When In on Cd's site in Cu2CdSiTe2Se2 (Fmm2) is calculated with r2SCAN+rVV10 with HSE06 band edges, the unpaired electrons (charge +1) is 0.00, the unpaired electrons (charge 0) is 1 and the unpaired electrons (charge -1) is 0.00.
When Sn vacancy in Cd2SnSiP4 (I-4) is calculated with r2SCAN with HSE06 band edges (remark: further charges may be stable), the unpaired electrons (charge +2) is 0.00, the unpaired electrons (charge +1) is 1, the unpaired electrons (charge 0) is 0.00, the unpaired electrons (charge -3) is 1 and the unpaired electrons (charge -4) is 0.00.
When substitutional La on the Ca site in CaZr(SO4)3 (R3c, #161) is calculated with r2SCAN with HSE06 band edges (remark: further charges may be stable), the unpaired electrons (charge +1) is 0.00 and the unpaired electrons (charge 0) is 1.
When substitutional Sc on the Mg site in MgTe (F-43m, #216) is calculated with r2SCAN+rVV10 with HSE06 band edges, the unpaired electrons (charge +1) is 0.00 and the unpaired electrons (charge 0) is 1.
When V on Zr's site in Zr3Sn2Se8 (C2/m) (site 4h at 0 0.26 0.5) is calculated with r2SCAN+rVV10 with HSE06 band edges (remark: further charges may be stable), the unpaired electrons (charge 0) is 1, the unpaired electrons (charge -1) is 2 and the unpaired electrons (charge -2) is 3.
When substitutional O on the Se site in pyrite-type RuSe2 is calculated with r2SCAN with HSE06 band edges (remark: further charges may be stable), the unpaired electrons (charge +4) is 0.00, the unpaired electrons (charge +3) is 1 and the unpaired electrons (charge 0) is 0.00.
When substitutional Co on the Zn site in Zn4Te3Se (P-43m, #215) is calculated with r2SCAN+rVV10 with HSE06 band edges, the unpaired electrons (charge 0) is 3 and the unpaired electrons (charge -1) is 2.
When interstitial Se in Sr4SeS3 (C2/m) is calculated with r2SCAN+rVV10 with HSE06 band edges, the unpaired electrons (charge +2) is 0.00, the unpaired electrons (charge +1) is 1 and the unpaired electrons (charge 0) is 0.00.